First-principles data

Task: estimate the rev-vdW-DF2 result for outward diffusion of C at the Si/Ti-terminated C54-TiSi2(131) surface (axes a < b < c, 1.4 C atoms/nm², from its most stable site 2.15 to 4.3 Å deep to that up to 2.15 Å deep) (remark: not checked against measurements).
Answer: ZPE-uncorrected overall barrier 0.63 eV, ΔZPE‡ -0.03 eV and frequency factor at 300 °C 8.5e+12 s⁻¹

Task: estimate the r2SCAN+rVV10 on rescaled rev-vdW-DF2 geometries result for near-surface F out-diffusion in W(110) (least strongly bound atom of the F adlayer (10.5 nm⁻², 6 per cell), from its lowest-energy site within 2.15 Å below the surface to its lowest-energy adsorption site, other adatoms remaining on the surface) (remark: not checked against measurements; the saddle leads to a state with another adatom moved).
Answer: ZPE-uncorrected overall barrier 0.12 eV

Task: estimate the rev-vdW-DF2//r2SCAN+rVV10 result for the etch step *In + *OH + HF(g) → *In-F + H2O(g) (HF turning OH into H2O, with its F going to In; once the site has reacted with 1 HF) on a-InGaZnO4 surface, no adsorbates (cell area 1.16 nm²) (remark: not checked against measurements; a higher saddle may lie on the way; one patch of a glass that a learned potential made).
Answer: maximum energy climb along the path through desorption, from any state to a later one 0.39 eV

Q: What does RPBE on rescaled rev-vdW-DF2 geometries give for F ingress at the Si-terminated (112) face of WSi2 (tetragonal) (F overlayer of areal density 4.8 nm⁻² (4 atoms per cell), most weakly held atom penetrating from its optimal site on the surface to its optimal site no more than 2.15 Å beneath it, remainder left adsorbed) (remark: not checked against measurements; the saddle leads to a state with another adatom moved)?
A: The ZPE-uncorrected overall barrier is 5.29 eV.